Calculated properties

DFT (PBEsol) run on MgN2W [P6_3/mmc], under biaxial strain of +1% in the (0001) plane finished: directional harmonic mean hole mass ⟨1/mh*⟩⁻¹ = 0.355 m0, strain-induced change in total energy = 3.972 meV per atom, average in-plane stress (σxx + σyy)/2 (tensile > 0) = 7.167 GPa